Calculated properties

Crystal	Case	Method	Remark	Result
an NbOI2-type monolayer of NbOClBr (Cl and Br on alternate bridges, with the metals paired across Cl)	in a form with the metals paired across the other halogen, from a polar start, on its own relaxed lattice	LDA	not checked against measurements	energy relative to the polar form 38.36 meV per 8-atom cell
NbOI2-structured monolayer TaOBr2	in a form with no polar shift, on its own relaxed lattice	r2SCAN+rVV10	not checked against measurements; it has no polar well	energy relative to the polar form 0.0 meV per 8-atom cell
monolayer NbOClI (NbOI2 type, ordered Cl/I bridges, metals paired across the chlorine bridges)	lowest form kept from a search in a 1×2 cell, on the polar form's lattice, space group Pm	r2SCAN+rVV10	not checked against measurements; only roughly relaxed, and may have returned to the polar or another known form	energy relative to the polar form 2 meV per 8-atom cell; magnitude of the electrostatic potential step across it 0.00 V; thickness between its outer atomic planes 3.92 Å